MgNb₄VO₁₂ (P1) by r2SCAN+U -> mean electron mass 2.30 m_e
EuMnI4 (P2/m) by hybrid DFT (HSE06) -> sizes of the largest moments within atomic spheres (Eu) 6.94 μB, sizes of the largest moments within atomic spheres (Mn) 4.66 μB
Sr₂CeSnO₆ (P2₁/c) by DFT (r2SCAN) -> calculated least direct gap with spin-orbit coupling 2.52 eV
Rb₂CuF₄ (Cmce) by r2SCAN+U -> nearest neighbours (Cu–F) 1.91 Å, nearest neighbours (Rb–F) 2.81 Å
AcTaS₄ (I4₁/amd) by r2SCAN+rVV10 -> electrons per atom (filled shells, Ac 6d) 1.8, electrons per atom (filled shells, Ac 5f) 0.5, band centre from the valence band top (filled shells, Ac 5f) -2.84 eV, electrons per atom (filled shells, Ta 5d) 3.6, electrons per atom (filled shells, S 3p) 4.6, band centre from the valence band top (filled shells, S 3p) -1.86 eV
Bi₂PdO₄ (I4cm) by DFT (r2SCAN) -> calculated band gap with spin-orbit coupling 0.00 eV
Tl₂AgF₈ (C2/m) by DFT (r2SCAN) -> electrons per atom (filled shells, Tl 6s) 0.6, band centre from the valence band top (filled shells, Tl 6s) -5.95 eV, electrons per atom (filled shells, Tl 6p) 0.5, band centre from the valence band top (filled shells, Tl 6p) -3.80 eV, electrons per atom (filled shells, Ag 4d) 9.3, band centre from the valence band top (filled shells, Ag 4d) -2.18 eV
K2Ag2PuSe4 (C2/m) by r2SCAN+rVV10 -> net moment 0.0 μB/atom
Y₄Pt₅Cu (C2/m) by DFT (r2SCAN) -> states at the Fermi level 0.40 per eV per atom
TiCrFeGa (F-43m) by hybrid DFT (HSE06) -> calculated least direct gap 1.92 eV
C₁₀H₁₄Cl₂N₁₀O (P2/c) by r2SCAN with spin–orbit coupling -> valence spin splitting 0.00 meV, valence spin splitting coefficient α 0.00 eV Å, conduction spin splitting 0.00 meV, conduction spin splitting coefficient α 0.00 eV Å
Ti₄Nb₄Mo (I4/mmm) by DFT (r2SCAN) -> absorption of a small sphere in water (400 to 700 nm) 14 μm²/μm³, absorption of a small sphere in water (700 to 1350 nm) 3.7 μm²/μm³
Zr₂RhCu (P2₁/m) by DFT (r2SCAN) -> unscreened plasma energy of free electrons 3.03 eV, least unscreened plasma energy over polarisations 2.86 eV, lowest plasmon 14.48 eV, plasmonic quality −ε1/ε2 at 633 nm 0.09, sunlight absorbed by an opaque piece 42 %, daylight through a 10 nm film 25 %
CaLa₂Au₃ (Cmmm) by DFT (r2SCAN) -> reflectance (450 nm) 41 %, reflectance (550 nm) 65 %, reflectance (633 nm) 60 %, reflectance (650 nm) 59 %
C₁₂H₆CdF₂N₂O₄ (C2/c) by r2SCAN+rVV10 -> nearest neighbours (C–H) 1.08 Å, nearest neighbours (C–O) 1.25 Å, nearest neighbours (C–F) 1.34 Å, nearest neighbours (C–N) 1.34 Å, nearest neighbours (C–C) 1.38 Å, nearest neighbours (Cd–O) 2.27 Å
K4O(NO2)2 (Ccce) by hybrid DFT (HSE06) -> calculated band gap 1.5 eV
CeNiZn₂ (Cmcm) by DFT (r2SCAN) -> nearest neighbours (Ce–Ni) 2.45 Å, nearest neighbours (Ni–Zn) 2.55 Å
Zr₄Cu₂S (C2/m) by DFT (r2SCAN) -> nearest neighbours (Cu–Cu) 2.45 Å, nearest neighbours (Zr–S) 2.49 Å
GaTeCl (Pnnm) by hybrid DFT (HSE06) -> calculated least direct gap 3.16 eV, calculated band gap with spin-orbit coupling 2.85 eV, calculated least direct gap with spin-orbit coupling 2.89 eV
Cs₂SeBr₄ (I4/mmm) by r2SCAN+rVV10 shifted to the HSE06 gap -> refractive index at long wavelengths 1.93, electronic permittivity 3.73, refractive index at 589 nm 2.03, birefringence at long wavelengths 0.437, birefringence at 589 nm 0.545, Abbe number 12
LaEu₄O₅ (I4/mmm) by DFT (r2SCAN) -> net moment 0.0 μB/atom
LaZrNi₄Ga₂ (P-6m2) by DFT (r2SCAN) -> nearest neighbours (Ni–Ga) 2.45 Å, nearest neighbours (Zr–Ni) 2.55 Å, nearest neighbours (La–Ni) 3.00 Å
Hf₂Zn₂In (P4/mbm) by DFT (r2SCAN) -> states at the Fermi level per eV per atom of its element (Hf 5d) 0.84, states at the Fermi level per eV per atom of its element (Zn 3d) 0.017, states at the Fermi level per eV per atom of its element (In 5s) 0.041, states at the Fermi level per eV per atom of its element (In 5p) 0.15
C₁₃H₂₂O (P2₁) by r2SCAN+rVV10 -> mean Bader basin volume (C) 8.1 Å³, mean Bader basin volume (H) 6.9 Å³, mean Bader basin volume (O) 16.8 Å³